| formula | space group | theory | result |
|---|---|---|---|
| orthorhombic AgErSe2 | #19 | DFT (r2SCAN) | mean Ag Bader volume 21.5 Å^3; mean Er Bader volume 15.5 Å^3; mean Se Bader volume 30.2 Å^3 |
| tetragonal CaPt4Si4Y | #99 | DFT (r2SCAN) | mean Ca Bader volume 12.8 Å^3; mean Y Bader volume 14.8 Å^3; mean Pt Bader volume 24.3 Å^3; mean Si Bader volume 12.0 Å^3 |
| monoclinic Ac2LiO6Tc | #14 | DFT (r2SCAN) | mean Li Bader volume 2.8 Å^3; mean Ac Bader volume 20.2 Å^3; mean Tc Bader volume 9.2 Å^3; mean O Bader volume 12.6 Å^3 |
| Au4InSb | Cm | DFT (r2SCAN) | mean Au Bader volume 22.7 Å^3; mean In Bader volume 18.4 Å^3; mean Sb Bader volume 23.5 Å^3 |
| orthorhombic Ce3PbSn6 | #65 | DFT (r2SCAN) | mean Ce Bader volume 22.8 Å^3; mean Pb Bader volume 27.9 Å^3; mean Sn Bader volume 30.5 Å^3 |
| monoclinic C10H17Br2N3 | #4 | r2SCAN+rVV10 | mean C Bader volume 9.2 Å^3; mean H Bader volume 5.5 Å^3; mean N Bader volume 12.6 Å^3; mean Br Bader volume 41.1 Å^3 |
| tetragonal Ca2Pd4Sn3Zn | #115 | DFT (r2SCAN) | mean Ca Bader volume 15.0 Å^3; mean Pd Bader volume 24.1 Å^3; mean Zn Bader volume 16.8 Å^3; mean Sn Bader volume 23.9 Å^3 |
| monoclinic Bi2CrInO6 | #14 | r2SCAN+U | mean Bi Bader volume 16.9 Å^3; mean In Bader volume 11.2 Å^3; mean Cr Bader volume 7.8 Å^3; mean O Bader volume 12.4 Å^3 |